Calculated properties

single Ta adatom on the Cu(110) surface / r²SCAN+rVV10 (remark: the adatom is metastable, as it's lower once it enters or rearranges the surface) / ΔE for adatom–surface atom exchange -0.890 eV